Calculated properties

Calculations on CrMnRuSb [F-43m] with PBEsol+DMFT yield a maximum long-time d-shell magnetic moment in the paramagnetic phase of 3.146 μ_B and a maximum equal-time d-shell moment of 3.385 μ_B.
Calculations on a Ge-on-Si substitution in cubic LiNi2Si [Fm-3m] (substituted fraction x = 1/8) with r²SCAN yield an a of 5.502 angstrom, an average distance from the dopant site to its 8 nearest neighbors of 2.426 angstrom and a change in average atomic volume of 0.919 %.
With r²SCAN, we obtain for a neutral missing N atom in c-Zr3N4 (simulation box of 28 atoms) an average nearest-neighbor outward relaxation at the defect site of 0.005 angstrom and a largest displacement magnitude among host-lattice atoms of 0.123 angstrom.
Calculations on the hexagonal ordered YTe0.5S0.5(11-20) surface [P63/mmc] (film thickness 6.0 Å) with r²SCAN yield an average DOS within approximately ±0.2 eV of the Fermi level of 0.511 states/eV per atom.
With optB88-vdW, we obtain for the monoclinic Nb2VC2(001) surface [C2/m] (film thickness 22.1 Å) (remark: doubtful: it includes the strain energy of another functional's geometry) a specific surface energy of 2.79 J m⁻².
With PBEsol, we obtain for monoclinic Sc2CoSiGe [C2/m] an average DOS within approximately ±0.4 eV of the Fermi level of 0.653 states/eV per atom.
Calculations on BaAuNiSn2 [P4/nmm] with SevenNet-l3i5 (machine-learned potential) (remark: without LO-TO splitting) yield a maximum zone-center phonon frequency (no LO-TO splitting) of 150 cm^-1.
Calculations on cubic Pd2Si [Fm-3m] with HSE06 (remark: doubtful: it includes the strain energy of another functional's geometry) yield a formation energy from the elements of -0.74 eV/atom. When Pd2Si (P-62m) is measured, the formation enthalpy is -240 kJ/mol (298 K).
Calculations on tetragonal Cu2NiAsS4 [I-42m] with PBEsol (remark: without LO-TO splitting) yield a maximum zone-center phonon frequency (no LO-TO splitting) of 345 cm^-1.
Calculations on the neutral Ba self-interstitial in trigonal NaBa2Ta3O9 [P-3m1] (simulation box of 30 atoms) with rev-vdW-DF2 yield an average DOS within approximately ±0.4 eV of the Fermi level of 0.219 states/eV per atom.
Calculations on a Sn-on-Cd substitution in rhombohedral CdCN2 [R-3m] (substituted fraction x = 1/8) with LDA (remark: doubtful: it includes the strain energy of another functional's geometry) yield a substitution energy E_sub of 0.68 eV.
With LDA, we obtain for the monoclinic CaInO2Cl(100) surface [C2/m] (film thickness 21.6 Å) an E_vac − E_CBM of 4.88 eV.